DFT results

BaLaON (space group Pca2₁, no. 29) / r2SCAN (remark: signs depend on the cell's orientation) / ions' part of the Pockels coefficient (r33) 5.37 pm/V / ions' part of the Pockels coefficient (r13) -5.99 pm/V / ions' part of the Pockels coefficient (r23) -3.68 pm/V / ions' part of the Pockels coefficient (r51) -2.70 pm/V / ions' part of the Pockels coefficient (r42) -1.31 pm/V
PaPt₃ (space group P6₃/mmc, no. 194) / r2SCAN / electron phonon coupling lambda 0.29 / three lowest branches share of lambda 24 % / superconducting temperature 0.00 K / superconducting temperature anisotropic 0.00 K / Sommerfeld coefficient with phonon enhancement 5.4 mJ/(K² mol of formula units) / states of both spins at Fermi level 0.45 per eV per atom
Zn₄O₃S (space group I4̄2m, no. 121) / r2SCAN / largest Pockels coefficient 3.14 pm/V / largest n3r 34.1 pm/V / largest n3r over the permittivity along the field 3.50 pm/V
ScPtAl (space group Pnma, no. 62) / r2SCAN / mean phonon frequency (Sc) 191 cm-1 / mean phonon frequency (Pt) 100 cm-1 / mean phonon frequency (Al) 281 cm-1
alpha-SrTa₂O₆ / r2SCAN / electron Frohlich coupling 3.17 / electron polaron binding 245 meV / electron polaron mass 2.6 m_e / hole Frohlich coupling 7.85 / mean longitudinal polar phonon 75 meV
Ni₂MnPtO₈ (space group P2/m, no. 10) / r²SCAN+U (remark: without LO-TO splitting) / top optical phonon 693 cm⁻¹
Bi₄SnTe₇ (space group P3̄m1, no. 164), at T = 300 K / r²SCAN+rVV10 / cubic forces at classical thermal displacements percent of harmonic 22 / four phonon percent of heat carrying phonons scattering 8 / tunnelling percent of conductivity 14
ordered GeSe₀.₈₇₅S₀.₁₂₅ (space group P1̄, no. 2), Ge 3d, reference: germanium, in space group 227 / r2SCAN / binding energy from the valence band top 29.81 eV / binding energy shift 0.45 eV / initial state part of the shift 0.07 eV / screening part of the shift 0.38 eV
Ba₂MgS₃ (space group Pnma, no. 62), mobile electrons / HSE06+SOC / highest power factor over relaxation time (300 K) 3.0 ×10¹⁰ W/(m K² s) / highest power factor over relaxation time (600 K) 8.0 ×10¹⁰ W/(m K² s) / highest power factor over relaxation time (900 K) 14 ×10¹⁰ W/(m K² s)
La₃LuBeS₇ (space group P6₃, no. 173) / r2SCAN / rms displacement at 298 K (La, c) 0.108 Å / rms displacement at 298 K (La, perpendicular to c) 0.092 Å / rms displacement at 298 K (Lu, c) 0.073 Å / rms displacement at 298 K (Lu, perpendicular to c) 0.091 Å / rms displacement at 298 K (Be, c) 0.098 Å / rms displacement at 298 K (Be, perpendicular to c) 0.107 Å
ordered CaSe₀.₇₅S₀.₂₅ (space group P2/c, no. 13), at T = 300 K / r²SCAN+rVV10 / median free path (heat carriers) 55 nm / median speed (heat carriers) 2.7 km/s / median lifetime (heat carriers) 21 ps
Sr₂NiRhO₆ (space group I4/m, no. 87) / r²SCAN+U and PBEsol+U / static permittivity 26.9
Co₃Cr₄(PO₄)₆ (space group P1̄, no. 2), at T = 600 K / r²SCAN+U / frequency below which heat is carried (50%) 72 cm-1 / frequency below which heat is carried (90%) 229 cm-1
α-LiNbWO₆ / r2SCAN / elastic constant (C11) 223 GPa / elastic constant (C12) 132 GPa / elastic constant (C13) 59.8 GPa / elastic constant (C33) 158 GPa / elastic constant (C44) 45.9 GPa / elastic constant (C66) 173 GPa
Cu₂Cd Laves phase (space group P6₃/mmc, no. 194) / r2SCAN / vibrational free energy (50 K) 24 meV/atom / vibrational free energy (100 K) 19 meV/atom / vibrational free energy (200 K) -4 meV/atom / vibrational free energy (298 K) -39 meV/atom / vibrational free energy (600 K) -189 meV/atom / vibrational free energy (1000 K) -448 meV/atom
Y₂Ru₃Ge₅ (space group Ibam, no. 72), hole-type charge carriers / r²SCAN+SOC (remark: The undoped crystal's own electrons and holes change the coefficient by 10 μV/K or more up to 10²⁰ per cm³ at 300 K, up to 10²¹ at 600 K and up to 10²¹ at 900 K, and the second set's often at heavier doping and lower temperature too. Those values hang on the overlap, and on giving electrons and holes the same relaxation time. HSE06 gives these bands no gap) / Seebeck coefficient at 900 K (doping 1e+18 per cm³) 10 μV/K / Seebeck coefficient at 900 K (doping 1e+19 per cm³) 10 μV/K / Seebeck coefficient at 900 K (doping 1e+20 per cm³) 11 μV/K / Seebeck coefficient at 900 K (doping 1e+21 per cm³) 20 μV/K